At the r2SCAN+rVV10 level, the etch step (*O)SiF3 + CF4(g) → *OCF3 + SiF4(g) (CF4 breaking the last Si-O back bond; once the site has reacted with 2 HF) on α-cristobalite SiO2(101) with a surface fluorine density of 4.9 nm⁻² (periodic slab with a lateral area of 1.63 nm²) shows a length of the new O-C bond in the product of 1.35 Å.